Computed values

crystal & system & functional & remark & Fermi level position above the VBM [eV] & shift of the absorption edge to higher energy [eV] & m*_e,opt [m0] & unscreened Drude plasma energy [eV] \\
\hline
ZnO:Y (P63mc, [Y] = 1.2×10²¹ cm⁻³, 2.78% of Zn sites) & periodic neutral impurities, r2SCAN lattice of the undoped host, spin-orbit coupling neglected & TASK on r2SCAN geometries & the same calculation in HSE06 missed its lab check & 3.189 & 1.262 & 0.460 & 1.88 \\